Simulation summary

orthorhombic GaZnON (#29), Ga antisite on the Zn site (Ga_Zn), in equilibrium with the phases into which the crystal would decompose by r2SCAN with HSE06 band edges -> formation energy with the Fermi level at midgap -0.57 eV
orthorhombic SnZn2O4 (#65), F atom occupying an O lattice site (F_O), site 4j at 0 0.28 0.5, in the growth that favours it most by r2SCAN with HSE06 band edges -> formation energy with the Fermi level at midgap -1.01 eV
wurtzite CdTe, O atom occupying a Te lattice site (O_Te), in the growth that favours it most by r2SCAN+rVV10 with HSE06 band edges -> formation energy with the Fermi level at midgap 1.20 eV
orthorhombic Ti3O3N2 (#63), Ti-site vacancy (V_Ti), site 4c at 0 0.2 0.25, in equilibrium with the phases into which the crystal would decompose by r2SCAN with HSE06 band edges (remark: further charges may be stable) -> formation energy with the Fermi level at midgap 3.62 eV
rhombohedral Bi2Se3 (#166), Br atom occupying a Se lattice site (Br_Se), site 6c at 0 0 0.21, in the growth that favours it most by r2SCAN+rVV10 with HSE06 band edges (remark: further charges may be stable) -> formation energy with the Fermi level at midgap -0.08 eV
Sr3GaN3 (P63/m), Sr vacancy, in the growth that favours it most by r2SCAN with HSE06 band edges (remark: further charges may be stable) -> formation energy with the Fermi level at midgap 4.12 eV
tetragonal AlInCu2Te4 (#121), Mg atom occupying an In lattice site (Mg_In), in the growth that favours it most by r2SCAN+rVV10 with HSE06 band edges -> formation energy with the Fermi level at midgap 0.02 eV
monoclinic Bi2BaO4 (#12), interstitial H (H_i), in the growth that favours it most by r2SCAN+rVV10 with HSE06 band edges -> formation energy with the Fermi level at midgap -0.06 eV
Ag3Cu3P2S8 (P1), N on S's site, site 1a at 0.4 0.5 0.78, in the growth that favours it most by r2SCAN with HSE06 band edges -> formation energy with the Fermi level at midgap 1.66 eV
tetragonal Cd2SeS (#115), Li atom occupying a Cd lattice site (Li_Cd), in the growth that favours it most by r2SCAN+rVV10 with HSE06 band edges -> formation energy with the Fermi level at midgap 0.46 eV
orthorhombic Sb2SeS2 (#62), Se-site vacancy (V_Se), in the growth that favours it most by r2SCAN+rVV10 with HSE06 band edges (remark: further charges may be stable; By its imaginary polar vibration the perfect crystal would distort at 0 K, and these numbers are for the undistorted form) -> formation energy with the Fermi level at midgap 0.93 eV
perovskite GaYO3, Cl atom occupying an O lattice site (Cl_O), site 8d at 0.2 0.55 0.7, in the growth that favours it most by r2SCAN with HSE06 band edges (remark: further charges may be stable) -> formation energy with the Fermi level at midgap 2.36 eV
SrLaAuSe2S (Cmcm), S vacancy, in the growth that favours it most by r2SCAN+rVV10 with HSE06 band edges (remark: further charges may be stable) -> formation energy with the Fermi level at midgap 1.97 eV
tetragonal CdP2 (#98), Si atom occupying a P lattice site (Si_P), in the growth that favours it most by r2SCAN with HSE06 band edges -> formation energy with the Fermi level at midgap 1.54 eV
3R-MoSe2 (#160), Br atom occupying a Se lattice site (Br_Se), site 3a at 0 0 0.42, in the growth that favours it most by r2SCAN+rVV10 with HSE06 band edges -> formation energy with the Fermi level at midgap 1.11 eV
monoclinic MgTeO4 (#13), O self-interstitial (O_i), in equilibrium with the phases into which the crystal would decompose by r2SCAN with HSE06 band edges (remark: further charges may be stable) -> formation energy with the Fermi level at midgap 3.57 eV